crystal	space group	system	functional	remark	result
4H-silicon carbide	-	Sc_Si–Al_Si complex, charge-state-specific ground-state geometry	HSE	the pair may not be bound; its two charges lie on unlike sites or axes; not checked against measurements	defect level E(-1/-2) − Ev, hydrostatic strain with ΔV/V₀ = -1.5% 1.189 eV; defect level E(-1/-2) − Ev, hydrostatic strain with ΔV/V₀ = +1.5% 1.142 eV; defect level E(-1/-2) − Ev, (001) biaxial strain of -2% 1.119 eV; defect level E(-1/-2) − Ev, (001) biaxial strain of +2% 1.046 eV; defect level E(-1/-2) − Ev in the most stable orientation, uniaxially stressed along [100] to -1% strain 1.108 eV; defect level E(-1/-2) − Ev in the most stable orientation, uniaxially stressed along [100] to +1% strain 1.127 eV
Si–N bond cleavage by aqueous HF2⁻ in the silicon nitride cluster model SiF3-N(SiH3)2	-	4 added explicit waters, c(etchant) = 1 mol/L, along the associative path	ωB97M-V/C-PCM//B3LYP-D4	this method missed its lab check; the change with temperature is unreliable; ωB97M-V's Si-N barriers are far below those from measured etch rates	log10 of the pseudo-first-order Eyring rate constant per bond in s⁻¹ at 80 °C and 1 mol/L etchant 7.0
bare Si(100), with buckled dimers (p(2×2))	-	band of the antisymmetric C-H stretch of CH3 bonded to N (the higher in wavenumber of 2 such; 9 modes per cell) at the reacting site after the step HfCp(NMe2)3 → Hf(C5H5)(NMe2)2* + NMe2*, 1.2 nm² cell	GGA-PBEsol	the product may have lower forms	intensity-weighted average harmonic wavenumber 2962 cm^-1
atomic F on the Al-terminated Al3Ti(110) surface	-	1.4 F atoms/nm², most stable site	RPBE on rescaled rev-vdW-DF2 geometries	the same calculation in rev-vdW-DF2 missed its lab check on pure metals	binding energy of F with respect to gaseous HF less half a H2 molecule, negative if exothermic -1.26 eV
aluminum (Al)	Fm-3m	Ta randomly substituted for Al, mean over directions with stationary atoms, 2.9 defects for every 100 sites of the host lattice	LDA + Kubo-Greenwood on PBEsol geometries	-	residual (zero-temperature) resistivity 16.9 μΩ·cm; ρ_res/c (c = defect concentration) 5.9 μΩ cm per % of sites
fluorinated rutile SnO2(110), with 9.3 F per nm²	-	reaction Sn(acnac)2* + F* + Hacnac(g) → Sn(acnac)3* + HF(g) (acnac = 4-iminopent-2-en-2-olate) at a top Sn atom (originally bonded to 5 O and 1 F), 1.29 nm² cell	rev-vdW-DF2//r2SCAN+rVV10	not checked against measurements; a state may be metastable; crowded by its periodic images; sensitive to the slab's thickness	ligand uptake energy (negative = exothermic) 0.80 eV
HfAl2O5 in the amorphous state	-	reaction Hf-O + NH3 → Hf-NH2 + H-O of one molecule with one Hf-O bond, one site selected for low TS energy, d(Hf–O) = 1.95 Å, ∠Hf–O–Al = 161°, attacked Hf with 6 O neighbors, leaving O with 1 Al and 1 Hf	rev-vdW-DF2 on r2SCAN+rVV10 geometries	barely checked against measurements; a learned potential made the glass; other bonds change too; probably about 0.2 eV too low, to judge by coupled cluster on molecules; the search is unsure in glasses with a metal; the attacked bond doesn't fully break; includes a lasting rearrangement of the glass	energy of the transition state with respect to the separated reactants (free molecule and glass) 0.97 eV
amorphous 1:1:2 indium-gallium-zinc oxide	-	In atom (bonded to 5 O at 2.08 to 2.29 Å), sample 8, generated by quenching, no defect introduced	LAK on r2SCAN geometries	such values missed their lab check, which had only other elements; a learned potential made the glass	¹¹⁵In NQCC (C_Q) 239 MHz